DFT results

When the (001) surface plane of HfTiCu (P4/nmm) is calculated with r2SCAN meta-GGA (remark: on the Ti side of (001), nearest to Ti), the barrier to splitting adsorbed H2O in r2SCAN is 0.11 eV and the transition-state energy for splitting H2O in r2SCAN is -0.664 eV.